white tin (elemental tin), under biaxial strain of +1.5% in the (001) plane by LDA → density of states within about 0.2 eV of the Fermi energy 0.486 states/eV per atom, mean Fermi speed 12.67 10⁵ m/s
Ti2CSn MAX phase [P63/mmc], +2% uniaxial strain along [0001] by GGA-PBEsol → density of states within about 0.2 eV of the Fermi energy 0.479 states/eV per atom, strain energy 4.343 meV per atom, uniaxial stress σ (positive in tension) 4.599 GPa
rock-salt lanthanum monoantimonide [Fm-3m] by LDA (remark: doubtful) → density of states within about 0.2 eV of the Fermi energy 0.151 states/eV per atom
Sc2BC2 [I4/mmm] by GGA-PBEsol → density of states within about 0.2 eV of the Fermi energy 0.366 states/eV per atom, intraband plasma frequency ωp (isotropic average) 3.975 eV, ħω_p,ab 3.091 eV, c-axis Drude plasma frequency 5.320 eV, directionally averaged resistivity–mean free path product 14.77 10⁻¹⁶ Ω m², basal-plane ρλ 19.08 10⁻¹⁶ Ω m²
Ta3HfC4 [P4/mmm] by r²SCAN → density of states within about 0.2 eV of the Fermi energy 0.290 states/eV per atom
YTiGa [P4/nmm] by LDA → density of states within about 0.2 eV of the Fermi energy 1.253 states/eV per atom
TaVMoP3 [P3m1], at the lattice parameters of TaNbMoP3 by GGA-PBE → density of states within about 0.2 eV of the Fermi energy 0.463 states/eV per atom
Hf2CN [R3m] by AM05 → density of states within about 0.2 eV of the Fermi energy 0.326 states/eV per atom, mean Fermi speed 5.206 10⁵ m/s